{"formula": "zircon VGdO4", "case": "carbon replacing oxygen, 1 in 24", "xc": "PBEsol+DMFT", "maximum PM-phase persistent d-shell moment [μB]": 0.249, "max. instantaneous d moment [μB]": 1.527}
{"formula": "NiFeB", "sg": "Pnma", "xc": "PBEsol+DMFT", "maximum PM-phase persistent d-shell moment [μB]": 1.661, "max. instantaneous d moment [μB]": 2.261}
{"formula": "Rh3MnLa2Sb4", "sg": "C222", "case": "silver replacing rhodium (5-fold site), 1 in 9", "xc": "PBEsol+DMFT", "maximum PM-phase persistent d-shell moment [μB]": 3.546, "max. instantaneous d moment [μB]": 3.685}
{"formula": "Cr12Fe2Ru", "sg": "I4/m", "xc": "PBEsol+DMFT", "maximum PM-phase persistent d-shell moment [μB]": 0.959, "max. instantaneous d moment [μB]": 2.010, "effective mass enhancement": 1.563}
{"formula": "VWTa2S8", "sg": "P-6m2", "case": "bromine replacing sulfur (site 4 of 4), 1 in 24", "xc": "PBEsol+DMFT", "maximum PM-phase persistent d-shell moment [μB]": 0.581, "max. instantaneous d moment [μB]": 1.841}
{"formula": "Mn4VZr", "sg": "F-43m", "case": "neutral vanadium-on-manganese antisite, 24-atom cell", "xc": "PBEsol+DMFT", "maximum PM-phase persistent d-shell moment [μB]": 0.653, "max. instantaneous d moment [μB]": 2.104}
{"formula": "WMnBa2O6", "sg": "I4/mmm", "case": "nitrogen replacing oxygen, 1 in 18", "xc": "PBEsol+DMFT", "remark": "not the ground state", "maximum PM-phase persistent d-shell moment [μB]": 4.764, "max. instantaneous d moment [μB]": 4.788}
{"formula": "(001)-oriented MnSb2 surface", "sg": "Pa-3", "case": "12.9 Å film", "xc": "PBEsol+DMFT", "maximum PM-phase persistent d-shell moment [μB]": 2.836, "max. instantaneous d moment [μB]": 3.138}
{"formula": "TaFeRhZn", "sg": "F-43m", "case": "(110) surface, 4.2 Å film", "xc": "PBEsol+DMFT", "maximum PM-phase persistent d-shell moment [μB]": 1.255, "max. instantaneous d moment [μB]": 2.087, "effective mass enhancement": 2.437}
{"formula": "Ir6FeMo", "sg": "P4/mmm", "case": "niobium replacing molybdenum, 1 in 4", "xc": "PBEsol+DMFT", "remark": "not the ground state", "maximum PM-phase persistent d-shell moment [μB]": 2.275, "max. instantaneous d moment [μB]": 2.642}
{"formula": "(101)-oriented AlMn surface", "sg": "I4_1/amd", "case": "6.6 Å film", "xc": "PBEsol+DMFT", "maximum PM-phase persistent d-shell moment [μB]": 3.461, "max. instantaneous d moment [μB]": 3.596}
{"formula": "YCoSn", "sg": "Pnma", "xc": "PBEsol+DMFT", "maximum PM-phase persistent d-shell moment [μB]": 0.338, "max. instantaneous d moment [μB]": 1.472, "effective mass enhancement": 1.467}
{"formula": "FeMnCaSi2", "sg": "I-4m2", "case": "germanium replacing silicon, 25% Ge", "xc": "PBEsol+DMFT", "maximum PM-phase persistent d-shell moment [μB]": 2.372, "max. instantaneous d moment [μB]": 2.854}
{"formula": "C38-type AlMnGe", "case": "tin replacing germanium, 25% Sn", "xc": "PBEsol+DMFT", "maximum PM-phase persistent d-shell moment [μB]": 1.815, "max. instantaneous d moment [μB]": 2.500}
{"formula": "Ga2MnO4", "sg": "I-4", "xc": "PBEsol+DMFT", "maximum PM-phase persistent d-shell moment [μB]": 4.835, "max. instantaneous d moment [μB]": 4.852}
{"formula": "L21 AlCo2Ta", "case": "cadmium replacing aluminum, 1 in 8", "xc": "PBEsol+DMFT", "maximum PM-phase persistent d-shell moment [μB]": 0.483, "max. instantaneous d moment [μB]": 1.454}